DFT results

crystal & system & theory & remark & quadrupole coupling C_Q of ²H [MHz] & field-gradient asymmetry η \\
\hline
InGaZnO$_{4}$ in the amorphous phase & H atom (of a hydroxyl; nearest O at 0.975 and 1.82 Å; its O has Ga at 1.97 Å (which has 5 O), In at 2.15 Å (6 O)) at interstitial H (charge -1; as a hydroxyl; nearest metals Zn at 2.2 Å, Zn at 2.3 Å, Ga at 2.4 Å, In at 2.7 Å and In at 3.0 Å) & DFT (r2SCAN) & such values missed their lab check, which had only other elements; a learned potential made the glass; it may ionize in a larger cell; metals trap two of the electrons, and in HSE06 such forms are almost never as stable as charge +1; includes a lasting rearrangement of the glass & 0.258 & 0.06 \\